ZrPbO4 (I-4m2, No. 119)
functional: DFT (PBEsol)
remark: doubtful: the cell and its end members may not have kept one structure
ΔE_mix vs. I41/amd PbO2 and I41/amd ZrO2: 24.60 meV per atom